compound; symmetry; system; functional; distance from the Zr atom to its nearest neighbour, S (charge +2) [Å]; displacement of the Zr atom from the lattice site (charge +2) [Å]; distance from the Zr atom to its nearest neighbour, S (charge +1) [Å]; displacement of the Zr atom from the lattice site (charge +1) [Å]; distance from the Zr atom to its nearest neighbour, S (charge 0) [Å]; displacement of the Zr atom from the lattice site (charge 0) [Å]
ordered ZnSe0.25S0.75; P-43m, No. 215; point defect Zr(Zn), alloy with ordered site occupancies; DD-RSH-CAM; 2.41; 0.05; 2.46; 0.10; 2.52; 0.09